- α-cristobalite SiO2(101) surface with 4.9 single silanol groups per nm², band of the antisymmetric C-H stretch of CH3 bonded to Si (6 modes per cell) at the reacting site before the step O-SiMe3* + AlMe3 → O-AlMe2* + SiMe4 (earlier: SiMe3(NMe2) binds at O-H and loses NMe2 as HNMe2), cell area 1.6 nm²: rev-vdW-DF2 (remark: not checked against measurements) absolute IR intensity A per cell (E-field perpendicular to the surface) 14 km/mol
- Si(100)-(2×1), with one NH2 and one H on each dimer, and every NH2 on the same side of the row, band of the scissor of NH2 bonded to Si (2 modes per cell) at the reacting site after the step N-H* + SiMe3(NMe2) → N-SiMe3* + HNMe2, 1.2 nm² cell: r2SCAN+rVV10 (remark: not checked against measurements; the product may have lower forms) absolute IR intensity A per cell (E-field perpendicular to the surface) 9.9 km/mol
- mixed adlayer of H2S, SH and H on sphalerite-structure ZnS(110), formed by adsorbing one molecule per top-layer Zn and dissociating a third of the molecules, band of the rock of CH3 bonded to Si (mixed with the antisymmetric Si-C stretch of CH3 bonded to Si; the 2nd highest in wavenumber of 3 such; 2 modes per cell) at the reacting site after the step S-H* + SiMe3(NMe2) → S-SiMe3* + HNMe2, cell area 1.2 nm²: r2SCAN+rVV10 (remark: not checked against measurements; the product may have lower forms) absolute IR intensity A per cell (E-field perpendicular to the surface) 5.3 km/mol
- InGaZnO4 (amorphous, surface OH: 6.9 nm⁻²), band of the Ga-O stretch of O bonded to Ga and Si (mixed with the antisymmetric Si-Cl stretch of Cl bonded to Si; one mode per cell) at the reacting site before the step O-H* + O-Si(SiCl3)Cl2* → (O)2Si(SiCl3)Cl* + HCl (earlier: Si2Cl6 binds at O-H and loses Cl as HCl; SiCl3 = trichlorosilyl), cell area 1.2 nm²: rev-vdW-DF2 (remark: not checked against measurements; one small patch, and a learned potential made the glass) absolute IR intensity A per cell (E-field perpendicular to the surface) 28 km/mol
- Si0.5Ge0.5(100)-(2×1) with the single dangling bond of every dimer atom passivated by H, band of the bend of GeH bonded to three Si (2 modes per cell) at the reacting site before the step Si-H* + Hf(NEtMe)4 → Si-Hf(NEtMe)3* + HNEtMe, cell area 1.2 nm²: r2SCAN+rVV10 (remark: not checked against measurements; one random arrangement of the alloy) absolute IR intensity A per cell (E-field perpendicular to the surface) 0.4 km/mol
- hydroxylated α-Al2O3(0001) (15.3 bridging OH/nm²), band of the C-H stretch of CH bonded to two C (5 modes per cell) at the reacting site after the step O-H* + SiPh(OMe)3 → O-SiPh(OMe)2* + MeOH, cell area 1.4 nm²: rev-vdW-DF2 (remark: not checked against measurements; the product may have lower forms) absolute IR intensity A per cell (E-field perpendicular to the surface) 3.1 km/mol
- clean Ir(111) surface, band of the skeletal bend at CH bonded to two C and Ru (the higher in wavenumber of 2 such; one mode per cell) at the reacting site after the step Ru(EtCp)2 → C14H17Ru* + H* (Ru(EtCp)2 dissociates at a C-H bond of an ethyl's CH3), cell area 1.0 nm²: r2SCAN+rVV10 (remark: not checked against measurements; the product may have lower forms) absolute IR intensity A per cell (E-field perpendicular to the surface) 0.1 km/mol
- Ru(0001) surface with a (2×2) overlayer of O in hcp hollows at 0.25 ML coverage, band of the antisymmetric deformation of CH3 bonded to C (2 modes per cell) at the reacting site after the step Pt(MeCp)Me3 → Pt(MeCp)Me2* + Me*, cell area 1.0 nm²: rev-vdW-DF2 (remark: not checked against measurements; the product may have lower forms) absolute IR intensity A per cell (E-field perpendicular to the surface) 11 km/mol
- clean Rh(111) surface, band of the rock of CH3 bonded to Al and Rh (the higher in wavenumber of 2 such; one mode per cell) at the reacting site after the step AlMe3 → AlMe2* + Me*, cell area 1.0 nm²: GGA-PBEsol (remark: not checked against measurements; the product may have lower forms) absolute IR intensity A per cell (E-field perpendicular to the surface) 0.0 km/mol
- Mo(110)-(2×1)-O surface, 0.5 ML O in threefold hollows, band of the rock of CH3 bonded to Si (mixed with the antisymmetric Si-C stretch of CH3 bonded to Si; the 2nd highest in wavenumber of 3 such; 2 modes per cell) at the reacting site after the step SiMe3(NMe2) → SiMe3* + NMe2*, cell area 1.1 nm²: r2SCAN+rVV10 (remark: not checked against measurements; the product may have lower forms) absolute IR intensity A per cell (E-field perpendicular to the surface) 11 km/mol
- β-Si3N4(0001) with 6.0 NH2 and 6.0 NH per nm², band of the antisymmetric Si-O stretch of O bonded to C and Si (mixed with the skeletal bend at Si bonded to C, N and two O; one mode per cell) at the reacting site after the step N-H* + Si(nPr)(OMe)3 → N-Si(nPr)(OMe)2* + MeOH, 1.5 nm² cell: GGA-PBEsol (remark: not checked against measurements; the product may have lower forms; rough, from few k-points) IR band intensity per simulation cell (sum over both field directions parallel to the surface) 220 km/mol
- (-111) facet of monoclinic HfO2 hydroxylated to 2.3 terminal and 2.3 bridging OH sites per nm², band of the symmetric Hf-O stretch of O bonded to two Hf and Mo (mixed with the antisymmetric Mo-F stretch of F bonded to Hf and Mo; Hf-O stretch of OH bonded to two Hf; one mode per cell) at the reacting site before the step O-MoF5* + H2O → O-MoF4(OH)* + HF (earlier: MoF6 binds at O-H and loses F as HF), cell area 1.3 nm²: r2SCAN+rVV10 (remark: not checked against measurements; other bonds also changed, which the equation doesn't show; less sure, as it couples to atoms that were held) absolute IR intensity A per cell (E-field perpendicular to the surface) 0.0 km/mol
- (2×1)-reconstructed Ge(100) surface with each dimer atom capped by a single H, band of the bend of GeH bonded to three Ge (2 modes per cell) at the reacting site before the step Ge-H* + Hf(NEtMe)4 → Ge-NEtMe* + HfH(NEtMe)3, cell area 1.3 nm²: r2SCAN+rVV10 (remark: not checked against measurements) absolute IR intensity A per cell (E-field perpendicular to the surface) 0.3 km/mol